Computed values

| compound | space group | case | method | remark | result | experiment |
|---|---|---|---|---|---|---|
| Fe2MnSnN | No. 123 | Ga_Sn, 25% Ga doping | DFT (LDA) | - | largest spin moment on one atom 0.123 μB | - |
| Co3Al4 | No. 12 | - | DFT (r2SCAN) | - | volume 13 Å³ per atom | - |
| Ti2CSi MAX phase | - | Ga_Si, 12.5% Ga doping | hybrid DFT (HSE06) | - | density of states within about 0.4 eV of the Fermi level 0.289 states/eV per atom | - |
| LaPdGe2Si | - | thin (100)-oriented layer, roughly 11 angstroms thick, using the ordered phase's crystallographic axes | DFT-PBEsol | - | work function 4.0 eV | - |
| Sr2In3GaO8 | No. 166 | - | r2SCANh | - | volume 14 Å³ per atom | - |
| YAuAl | No. 62 | Ga_Au, on 1 of 8 sublattice sites | DFT-PBEsol | - | density of states within about 0.4 eV of the Fermi level 0.548 states/eV per atom | - |
| chalcopyrite-type zinc tin diphosphide | - | N_P, on 1 of 16 sublattice sites | GW (G₀W₀@r2SCAN) | - | calculated widest gap near the Fermi level 0.930 eV; calculated gap between filled and empty levels 0.930 eV | undoped ZnSnP2 (chalcopyrite, I-42d): band gap = 1.45 eV |
| Ge3C | No. 166 | - | r2SCAN+D3(BJ)-ATM | - | energy of formation 0.6 eV per atom | - |
| Ir2CoGe4 | - | thin (110)-oriented layer, roughly 10 angstroms thick, using the ordered phase's crystallographic axes | optB88-vdW | - | work function 4.9 eV | - |
| Ni3GeSi2 | P21/m | (001) surface, 7.9 Å film | hybrid DFT (HSE06) | doubtful: it includes the strain energy of another functional's geometry | surface energy 1.9 J/m² | - |
| Sc3MnS4 | No. 221 | - | PET-OMat-S (machine-learned potential) | - | shear modulus (Hill average) 41.84 GPa; Young's modulus (Hill average) 109.1 GPa; highest zone-centre vibration of the computed cell 316.9 cm⁻¹; Poisson's ratio (Hill average) 0.304; longitudinal speed of sound in a polycrystal 6.293 km/s; transverse speed of sound in a polycrystal 3.341 km/s | - |
| Ba2Sn3O8 | No. 12 | (110) surface, 11.4 Å thick film | DFT (r2SCAN) | - | electron affinity 2.5 eV | - |